Compound; Space group; System; Functional; Remark; Result
bcc Ta; -; substitutional Sn dopant; PBEsol; this method missed its lab check; "ΔEf at a hydrostatic volume change ΔV/V0 = -1.5% 58 meV; ΔEf at a hydrostatic volume change ΔV/V0 = +1.5% -59 meV; E_f(ε) − E_f(0) for biaxial strain ε = -2% in the (110) plane 65 meV; E_f(ε) − E_f(0) for biaxial strain ε = +2% in the (110) plane -77 meV; formation energy relative to the unstrained crystal at -1% strain under [100] uniaxial stress 8 meV; formation energy relative to the unstrained crystal at +1% strain under [100] uniaxial stress -12 meV"
α-cristobalite SiO2(101) with 4.9 F per nm², then modified (O replaced by 2 F: 3.7 per nm²); -; recoil ejection of OSiF3 from the surface, kick along the outward normal to the group OSiF3 as a whole, which has 1 O-Si bond to the surface and whose O lies 2.54 Å below the highest atom, 1.63 nm² cell at 0 K, one trajectory after a recoil of 13.1 eV; r2SCAN molecular dynamics; -; OSiF3 displacement along the outward normal at t = 134.38 fs 3.50 angstrom
the reaction SiClN(C(CH3)(NCH(CH3)2))(CH(CH3)2)* → SiN(C(CH3)(NCH(CH3)2))(CH(CH3)2)* + Cl* on Ni/Si-terminated NiSi(010) (axes b < a < c); -; -; rev-vdW-DF2; this method missed its lab check; intrinsic activation energy of the surface step, from the adsorbed reactant 0.53 eV
the aqueous oxidation of the Ge-Si bond of Ge(SiH3)(OH)F-SiH3 (a cluster model of SiGe) by H2O2; -; 3 further explicit waters, etchant at 1 mol/L, multistep oxidation; PBE0-D3(BJ)/SMD//B3LYP-D4; this method missed its lab check; "complexation free energy at 25 °C (reactant complex minus separated reactants) 14.9 kJ mol⁻¹; free energy at 25 °C of the 1st intermediate, before bond scission, taking the separated reactants as zero 61.4 kJ mol⁻¹; G(INT2) − G(separated reactants) at 25 °C (bond cleaved, no new bond in its place) 33.1 kJ mol⁻¹; Gibbs energy of the third transition state relative to the separated reactants (Ge-O forms, O-O breaks and 3 H transfers, 25 °C) 67.8 kJ/mol; relative free energy of the product complex (PC) at 25 °C, with the sum of the isolated reactants set to zero -418.0 kJ mol⁻¹"
ZrSiO4; I41/amd; P on Si's site, charge 0, spin 1/2, about Cs symmetry, nucleus: O with 1 Si at 1.61 Å and 2 Zr at 2.19 to 2.21 Å, 2.21 Å from the atom with the most spin, mean of 2 alike; HSE06; this charge is never the stable one; "¹⁷O principal hyperfine coupling constant (smallest in magnitude) 2.70 MHz; oxygen-17 hyperfine interaction tensor eigenvalue with the middle absolute value 7.73 MHz; ¹⁷O A-tensor eigenvalue of largest magnitude 8.19 MHz; core contribution to the ¹⁷O Fermi contact term 0.55 MHz"
amorphous In-Zn mixed oxide with a molar In-to-Zn ratio of 2:1; -; "Zn atom (neighbours O at 1.89, 1.89, 1.91 and 2.47 Å; nearest metal Zn at 3.02 Å), defect-free, quenched sample 3"; r2SCAN ΔSCF; "not checked against measurements; a learned potential made the glass"; zinc 2p core-level binding energy minus its mean value in the film without defects 0.52 eV
α-quartz GeO2; P3121; interstitial H, net spin 0 μB at charge +1 and 1 μB at charge 0; r2SCAN; "one charge is never the lowest (negative U); this method missed its lab check"; "(+1/0) defect level above the top of the valence band 4.15 eV; (+1/0) defect level below the bottom of the conduction band 0.07 eV"
c-BN; -; O replacing N next to Si replacing B, charge 0, atom: B with 3 N at 1.53 to 1.75 Å and 1 Si at 2.05 Å, 2.1 Å from the defect; HSE06 ΔSCF on r2SCAN geometries; such values missed their lab check, which had only other elements; ΔBE(B 1s) vs. defect-free bulk -2.03 eV
cubic La2O3; -; Ar in an interstitial position; r2SCAN; the guest may have taken a host atom's site; Bader charge on Ar for defect charge state q = +2 -0.04 e
fluorinated bixbyite In2O3(111) at a bridging F coverage of 3.4 nm⁻²; -; "surface In atom (bonded to 5 O, and to O of the adsorbate; 1.5 Å below the adsorbate-free surface's top heavy atom) beside reacted acetylacetone (enol) (split into C5H7O2 (on In) and H (on O)), coverage 0.56 per nm²"; PBEsol ΔSCF on r2SCAN+rVV10 geometries; "its lab check passed, but had no case like this; its calibration, in a metal, may not carry over; other products may be lower"; In 3d5/2 core ionization energy (relative to the vacuum level of the surface with no adsorbate, calibrated using one experimental peak) 450.28 eV
amorphous Ga-Zn mixed oxide with a molar Ga-to-Zn ratio of 1:2; -; "Zn atom (with a share of the trapped electrons; neighbours O at 1.96, 2.06 and 2.15 Å; nearest metal Ga at 2.43 Å; 6.21 Å from the defect) at interstitial H (charge -1; as a hydroxyl; nearest metals Ga at 2.3 Å, Zn at 2.4 Å, Zn at 2.6 Å, Zn at 2.7 Å and Zn at 3.0 Å)"; LAK ΔSCF on r2SCAN geometries; "not checked against measurements; a learned potential made the glass; metals trap two of the electrons, and in HSE06 such forms are almost never as stable as charge +1; includes a lasting rearrangement of the glass; without the cell's charged background, about 0.2 eV higher per unit of positive charge"; zinc 2p core-level binding energy minus its mean value in the film without defects -0.39 eV
baddeleyite-type HfO2; -; Mg replacing Hf next to N replacing O, charge 0, spin 1/2, on the O site with 3 Hf at a mean 2.08 Å, about C1 symmetry, nucleus: O with 1 N at 1.37 Å, 1 Mg at 2.16 Å and 1 Hf at 2.19 Å, 1.37 Å from the atom with the most spin; HSE06; -; "¹⁷O A_iso -18.9 MHz; axial component of the ¹⁷O hyperfine tensor, (A∥ − A_iso)/2 -32.8 MHz; ¹⁷O nuclear quadrupole coupling e²Qq/h -12.4 MHz; EFG asymmetry parameter η 0.77; integrated spin magnetization in the atom's Voronoi volume 0.178 electrons; s-orbital spin population in the atom's PAW sphere 0.003 electrons"
Ge atom inserted into amorphous TiO2; -; charge +2, Fermi level at mid-gap, mean over cells' lowest sites; PBEsol on r2SCAN geometries; "not checked against measurements; a learned potential made the glass"; "E_sol vs. bulk Ge -1.58 eV; solution energy relative to a free germanium atom -5.73 eV"
clean (111) surface of Cu2O; -; "C atom (bonded to 3 H and N; one of 2 alike) of intact adsorbed SiMe3(NMe2), coverage 0.81 per nm²"; PBEsol ΔSCF on r2SCAN+rVV10 geometries; "its lab check passed, but had no case like this; another termination may be more stable; the surface is metastable, as it has a lower form"; C 1s core ionization energy (relative to the vacuum level of the surface with no adsorbate, calibrated using one experimental peak) 290.89 eV
TiB2; P6/mmm; Ga migration by the vacancy mechanism, on Ti's site, paired with a vacancy of Ti; r2SCAN; "this method missed its lab check; may not be converged with the cell's size; an upper bound"; activation energy of diffusion at a fixed vacancy concentration 4.97 eV
wurtzite ZnS alloyed with Mg at 41.7% of the cation sites; -; stress-free, one quasi-random Zn28Mg20S48 cell, single domain; LDA; not checked against measurements; "piezoelectric charge coefficient (d33) 5.9 pm/V; piezoelectric charge coefficient (d31) -3.0 pm/V; piezoelectric charge coefficient (d15) -7.6 pm/V; film piezoelectric modulus d33,f under substrate clamping, along c 3.38 pm/V"